4H-SiC, S-O pair (S<sub>C</sub>–O<sub>i</sub>), 4H polytype, charge +1, spin 1/2, on the quasi-cubic site of C, about C1 symmetry, nucleus: Si with 4 C at 1.81 to 1.89 Å, 1.81 Å from the atom with the most spin by hybrid DFT (HSE06) (remark: this charge is never the stable one) => local spin population from Voronoi analysis 0.017 electrons, s-orbital spin population in the atom's PAW sphere -0.003 electrons, atomic p spin population ρ<sub>p</sub> (PAW sphere) -0.007 electrons, N<sub>d</sub>↑ − N<sub>d</sub>↓ in the atom's PAW sphere 0.014 electrons
cubic GaP, Te-vacancy pair (Te<sub>P</sub>–Vac<sub>Ga</sub>), charge -1, spin 1/2, about Cs symmetry, nucleus: Ga with 4 P at 2.33 to 2.39 Å, 5.88 Å from the atom with the most spin, mean of 2 alike by hybrid DFT (HSE06) => local spin population from Voronoi analysis 0.009 electrons, s-orbital spin population in the atom's PAW sphere 0.001 electrons, atomic p spin population ρ<sub>p</sub> (PAW sphere) 0.007 electrons, N<sub>d</sub>↑ − N<sub>d</sub>↓ in the atom's PAW sphere 0.002 electrons
ZrSiO4 (I41/amd), F on O's site next to a vacancy of O, charge 0, spin 1/2, about Cs symmetry, nucleus: Zr with 7 O at 2.08 to 2.29 Å and 1 F at 2.09 Å, 4.37 Å from the atom with the most spin by hybrid DFT (HSE06) (remark: this charge is never the stable one) => local spin population from Voronoi analysis 0.006 electrons, s-orbital spin population in the atom's PAW sphere 0.002 electrons, atomic p spin population ρ<sub>p</sub> (PAW sphere) 0.001 electrons, N<sub>d</sub>↑ − N<sub>d</sub>↓ in the atom's PAW sphere 0.005 electrons
hexagonal La<sub>2</sub>O<sub>3</sub> (P-3m1), Ti atom occupying a La lattice site (Ti<sub>La</sub>), charge 0, spin 1/2, about Cs symmetry, nucleus: Ti with 4 O at 1.91 to 2.03 Å, part of the defect and with the most spin by PBEsol on HSE06 geometries => local spin population from Voronoi analysis 0.757 electrons
diamond cubic Si, As-Se pair (As<sub>Si</sub>–Se<sub>Si</sub>), charge 0, spin 1/2, about C3v symmetry, nucleus: Se with 3 Si at 2.41 Å, part of the defect, 2.41 Å from the atom with the most spin by PBEsol on HSE06 geometries (remark: probably depends on the cell's size) => local spin population from Voronoi analysis 0.027 electrons
α-Al<sub>2</sub>O<sub>3</sub>, Pt atom occupying an Al lattice site (Pt<sub>Al</sub>), charge -2, spin 1/2, about C1 symmetry, nucleus: Pt with 3 O at 2.01 to 2.12 Å, part of the defect and with the most spin by r2SCAN on HSE06 geometries (remark: this charge is never the stable one) => local spin population from Voronoi analysis 0.703 electrons
wurtzite GaN (P6<sub>3</sub>mc), Li-P pair (Li<sub>Ga</sub>–P<sub>N</sub>), charge +1, spin 1/2, about C1 symmetry, nucleus: P with 1 N at 1.75 Å, 1 Li at 2.28 Å and 2 Ga at 2.32 to 2.33 Å, part of the defect and with the most spin by r2SCAN on HSE06 geometries (remark: this charge is never the stable one) => local spin population from Voronoi analysis 0.436 electrons
C-type Y<sub>2</sub>O<sub>3</sub>, F-H pair (F<sub>O</sub>–H<sub>i</sub>), charge -1, spin 1/2, about C1 symmetry, nucleus: Y with 6 O at 2.25 to 2.37 Å, 3.74 Å from the atom with the most spin by PBEsol on HSE06 geometries => local spin population from Voronoi analysis 0.121 electrons